{"compound": "Fd-3m YRh2(111) on P63/mmc SrAgP(10-10)", "method": "r²SCAN+rVV10 with HSE06 band edges", "remark": "this method failed a lab check: a barrier's change between two metals on one substrate", "electron barrier [eV]": 0.924, "hole barrier [eV]": 0.0187}
{"compound": "Pbcn W2C(010) on I4/mmm KAgO(110)", "method": "r²SCAN+rVV10 with HSE06 band edges", "remark": "this method failed a lab check: a barrier's change between two metals on one substrate", "electron barrier [eV]": 1.26, "hole barrier [eV]": 1.69}
{"compound": "interface between PtSi and CdTe (001)", "method": "r²SCAN with HSE06 band edges", "remark": "this method failed a lab check: a barrier's change between two contacts on one III–V crystal; this method failed a lab check: a barrier's change between two nitrides or other such compounds on Si or Ge", "electron barrier [eV]": 0.528, "hole barrier [eV]": 0.715}
{"compound": "interface between Pd2Si and GaP (110)", "method": "r²SCAN with HSE06 band edges", "remark": "this method failed a lab check: a barrier's change between two contacts on one III–V crystal; this method failed a lab check: a barrier's change between two nitrides or other such compounds on Si or Ge", "electron barrier [eV]": 1.29, "hole barrier [eV]": 0.944}